Computed values

compound & space group & method & remark & result \\
\hline
SrZnB$_2$O$_5$ & #5 & MVS & doubtful & hole mass (harmonic mean over directions) 2.630 m_e \\
ordered In$_{0.2}$Ga$_{0.8}$As & #44 & HLE16 & - & hole mass (harmonic mean over directions) 0.094 m_e \\
Li$_4$CuAsBrCl & #44 & DFT-r2SCAN & - & hole mass (harmonic mean over directions) 0.925 m_e \\
LaMnBiO6 & P312 & PBEsol+U & not the ground state; doubtful & hole mass (harmonic mean over directions) 2.582 m_e \\
In$_2$ZnZrN$_4$ & #6 & SCAN+rVV10 & - & hole mass (harmonic mean over directions) 0.428 m_e \\
Ba$_2$MgAs$_2$ & #36 & DFT-r2SCAN & - & hole mass (harmonic mean over directions) 0.459 m_e \\
ordered Cs$_{1.5}$K$_{0.5}$AuP & #6 & SOGGA11 & - & hole mass (harmonic mean over directions) 1.559 m_e \\
Cs4K2Rb2SeS3 & Fmm2 & DFT-r2SCAN & doubtful & hole mass (harmonic mean over directions) 2.408 m_e \\
RbLiSO$_4$ & #216 & vdW-DF2 & doubtful & hole mass (harmonic mean over directions) 2.732 m_e \\
ordered BaGa$_2$Te$_{2.5}$Se$_{1.5}$ & #6 & BEEF-vdW & - & hole mass (harmonic mean over directions) 0.702 m_e; energy of mixing from BaGa2Te4 and BaGa2Se4 in the Cccm structure 11.90 meV/atom \\
Ca$_2$MgTe$_2$S & #71 & DFT (LDA) & - & hole mass (harmonic mean over directions) 0.642 m_e \\
ordered In$_{0.25}$Al$_{0.75}$As$_{0.5}$Sb$_{0.5}$ & #6 & DFT-r2SCAN & - & hole mass (harmonic mean over directions) 0.222 m_e; highest zone-centre vibration of the computed cell 354.4 cm⁻¹ \\